Calculated properties

Hf₀.₅Zr₀.₅O₂ (polar orthorhombic, No. 29) doped with Y on 6.25% of cation sites and F on 3.12% of anion sites, no applied stress, random alloy modelled by one Hf₁₅Zr₁₅Y₂O₆₂F₂ SQS, single-domain, axis convention: 1 the longest axis, 3 parallel to P on the fluorite-referenced branch by PBEsol (remark: not checked against measurements) -> elastic stiffness constant C11 365 GPa, elastic stiffness constant C22 375 GPa, elastic stiffness constant C33 368 GPa, elastic stiffness constant C23 127 GPa, elastic stiffness constant C13 113 GPa, elastic stiffness constant C12 146 GPa
Sc3SnC (space group Pm-3m), r2SCAN structure by PBEsol + Boltzmann transport with a constant mean free path (remark: not checked against measurements) -> [ρ(B) − ρ(0)]/ρ(0) (orbital, B ⊥ J, mean of three axes, Bλ = 100 T nm) 0.25 %, [ρ(B) − ρ(0)]/ρ(0) (orbital, B ⊥ J, mean of three axes, Bλ = 1000 T nm) 11 %, orbital LMR at B × MFP = 100 T nm (mean of three axes) 0.059 %, orbital LMR at B × MFP = 1000 T nm (mean of three axes) 1.4 %
amorphous InGaZnO₄ capped with amorphous SiO₂ (model no. 2), In atom (bonded to 5 O at 2.04 to 2.47 Å and 1 F at 2.19 Å; bonded to the added F; at the interface) at an O vacancy with added 2 F (charge 0; 2.0 Å into the amorphous InGaZnO4 from the interface) in a stack by PBEsol ΔSCF on HSE06 geometries (remark: atoms' shifts narrowly missed their lab check; one small model of the interface) -> In 3d CLS vs. the same atom with the defect absent 0.43 eV, In 3d chemical shift due to initial-state effects, relative to the same atom in the defect-free system 0.38 eV, core-hole screening contribution to the In 3d shift with respect to the same atom in the absence of the defect 0.05 eV
scandium-doped ZrO₂ in the polar Pca2_1 phase, Sc on 6.25% of cation sites with compensating V_O on 1.56% of O sites, (111) thin film, in-plane biaxial strain +1%, one Zr₃₀Sc₂O₆₃ quasirandom supercell, homogeneous ferroelectric switching along the Pbcm path in which O²⁻ penetrates the cation planes by r2SCAN+rVV10 -> V_TS per cation 33.76 Å^3, calculated band gap (at the transition state) 3.73 eV
amorphous SiO₂ capped with amorphous HfO₂, O atom (bonded to 1 H at 0.98 Å and 2 Si at 1.77 to 1.78 Å; bonded to the added H; 5.8 Å into the amorphous SiO2 from the interface) at interstitial H (charge +1; 5.7 Å into the amorphous SiO2 from the interface) in a stack by PBEsol ΔSCF on HSE06 geometries (remark: atoms' shifts narrowly missed their lab check; one small model of the interface; includes this model's interface dipole) -> O 1s core-electron binding energy shift (ΔCEBE), zeroed at the interior average of the amorphous HfO₂ film without the defect 5.10 eV, initial-state term of the O 1s XPS chemical shift, measured from the mean peak position within the amorphous HfO₂ layer of the model without the defect 3.43 eV, screening contribution to the O 1s binding-energy shift with respect to the average inside the a-HfO₂ without the defect 1.67 eV
*SiN(CH₃)₂ → *N(CH₃)₂ + *Si over Mo(321) by rev-vdW-DF2 -> d_TS(N-Si), breaking bond 2.37 Å, magnitude of the imaginary vibrational wavenumber at the saddle point, slab kept rigid 227 cm^-1, net atomic Bader charges summed over the adsorbate in the transition state -0.61 e, ZPVE correction to the forward barrier height -0.05 eV
amorphous SiO2 with 4.1 OH per nm², reaction O-H* + TiBr4 → O-TiBr3* + HBr, 1.45 nm² cell by ωB97M-V//r2SCAN+rVV10 (remark: not checked against measurements; one patch of a glass that a learned potential made; the slab has a lower form) -> reaction energy with the products still adsorbed, referenced to the separated reactants -0.40 eV, overall reaction energy, separated reactants to separated products -0.14 eV, ΔE_des (gaseous product) 0.26 eV
NH₃ + Sn(OH)₂(CH₃)(OSn(OH)₂(CH₃)) → Sn(OH)₂(CH₃)(NH₂) + Sn(OH)₃(CH₃) (in water), 1 M undissociated species in pure water, implicit solvent only by LC-ωPBE-D3(BJ)/SMD//B3LYP-D4 (remark: checked against only a few measurements) -> reaction Gibbs energy Δ_rG at 25 °C 16.4 kJ/mol
polar Pca2₁ orthorhombic ZrO₂, coherently strained (111) film, -3% biaxial, single ferroelectric domain, 1-axis long, 3-axis parallel to the fluorite-referenced polarization by r2SCAN+rVV10 -> clamped-ion e33 0.66 C m⁻², e33, ionic part -3.40 C m⁻², frozen-ion elastic constant C33 452 GPa
interstitial Cl in amorphous Ga2O3, at a site where it rests at charge -1 as a chloride ion, with Cl bonded to Ga at 2.30 Å, Ga at 2.56 Å, Fermi level at the conduction band minimum, against ½Cl2 by DD-PBE0 (remark: a learned potential made the glass; not checked against measurements; one site in one model) -> defect formation energy, q = -1 -1.50 eV
a-InGaZnO₄ cooled at a rate of 270 × 10¹² K/s, 24 Ga atoms, pristine, quenched model 2 by r2SCAN (remark: such values missed their lab check; a learned potential made the glass) -> ⁷¹Ga C_Q magnitude averaged over all sites 16.2 MHz, mean absolute ⁷¹Ga C_Q of the 21 GaO4 sites 16.1 MHz, mean absolute ⁷¹Ga C_Q of the 3 GaO5 sites 17.2 MHz
gaseous Y(tBu)Cl2⁺, doublet, cation of: (tert-butyl)dichloroyttrium by ωB97X-D3(BJ) -> vibrational zero-point energy 3.288 eV
gaseous InMe2(OSiMe3) by PBE0-D3(BJ) -> molecular dipole moment 2.64 D, HOMO energy level -7.21 eV, calculated HOMO–LUMO gap 6.30 eV, zero-point vibrational correction 487.3 kJ/mol, standard molar entropy at 298 K 530 J/(mol K), strongest infrared absorption peak, harmonic wavenumber 985 cm^-1
interstitial hydrogen near the SiO₂/Si(111) heterointerface, distance to interface 2 = 2.0 Å, in a-SiO₂, CN(O) = 1 at q = +1, CN(H) = 1 at q = -1 by TASK (remark: one site in one model; the defect moves or rebonds away from this site; the same calculation in HSE06 missed its lab check) -> effective correlation energy U_eff at charge state 0 0.84 eV
amorphous In-Zn oxide (In:Zn = 1:2), Zn atom (bonded to 5 O; 3.62 Å from the defect) at an O vacancy holding two H (charge 0; as two H on metals; the missing O was bonded to 2 In and 2 Zn; nearest metals Zn at 1.9 Å, In at 2.1 Å, In at 2.2 Å, Zn at 3.0 Å and Zn at 3.3 Å) by HSE06 on r2SCAN geometries (remark: such values missed their lab check; a learned potential made the glass) -> ⁶⁷Zn quadrupolar coupling constant C_Q 21.6 MHz
isolated neutral S–Cd diatomic system, lowest-energy state found, with respect to the isolated atoms by scalar-relativistic Hartree-Fock (remark: not checked against measurements) -> E_int at R = 1.2 Å 49.08 eV, E_int at R = 1.3 Å 32.90 eV, E_int at R = 1.4 Å 22.05 eV, E_int at R = 1.5 Å 14.63 eV, E_int at R = 1.6 Å 9.528 eV, E_int at R = 1.8 Å 3.726 eV
gaseous AsMe2(OMe) by PBE0-D3(BJ) -> molecular dipole moment 0.92 D, HOMO energy level -6.66 eV, calculated HOMO–LUMO gap 6.51 eV, zero-point vibrational correction 303.2 kJ/mol, standard molar entropy at 298 K 380 J/(mol K), strongest infrared absorption peak, harmonic wavenumber 1114 cm^-1
cubic TiN (space group Fm3̄m, no. 225), vacancy-assisted iron migration, substitutional on the Ti site, paired with V_Ti by r2SCAN (remark: not checked against measurements) -> E_b(solute–vacancy), with E_b > 0 for attraction -0.02 eV
CoSi2 (space group Fm-3m), interstitial H by r2SCAN + defect scattering theory (remark: not checked against measurements) -> residual resistivity increase per at.% of defects, dilute limit 1.28 μΩ cm per at.%
an O vacancy with added H near the interface of amorphous HfO2 on amorphous In3GaZn2O8, 6.4 Å into the amorphous In3GaZn2O8 from interface 1 by HSE06 (remark: one site in one model; the passivant doesn't stay bonded at the defect; not checked against measurements) -> dissociation energy for release of a free H atom, defect charge q = +1 in both initial and final states 3.37 eV
the gas-phase reaction Al(CH3CH(CH2)CH3)2(EtCp) → Al(CH3CH(CH2)CH3)(EtCp)(CH3) + CH3CHCH2 by r2SCAN+rVV10//PBE0-D3(BJ) (remark: the same calculation in ωB97M-V missed its lab check on main-group barriers; a bond opens before this saddle, over an unknown barrier) -> activation enthalpy of an individual reaction step at 298 K 159.8 kJ/mol
monoclinic HfO₂, ruthenium incorporated on the hafnium sublattice, +1 charge state, S = 3/2, symmetry close to C1 by PBEsol on HSE06 geometries -> total net spin on hafnium atoms 0.06 electrons, total net spin on oxygen atoms 1.02 electrons, total net spin on ruthenium atoms 1.92 electrons
orthorhombic TiIrGe (space group Pnma, no. 62), r2SCAN-optimized geometry with lattice parameters b < a < c by PBEsol -> ballistic conductance per unit area across the (001) plane 0.517 ×10¹⁵ S/m², ballistic conductance per unit area across the (100) plane 0.387 ×10¹⁵ S/m², ballistic conductance per unit area across the (010) plane 0.401 ×10¹⁵ S/m², ballistic conductance per unit area across the (110) plane 0.385 ×10¹⁵ S/m², ballistic conductance per unit area across the (101) plane 0.455 ×10¹⁵ S/m², ballistic conductance per unit area across the (011) plane 0.446 ×10¹⁵ S/m²
θ-TaN by LAK (remark: not checked against measurements) -> Fermi surface area (both spin channels included) 1.04 Å⁻², ⟨v_F⟩ 4.67 ×10⁵ m/s, DOS at E_F 0.0226 states/(eV atom)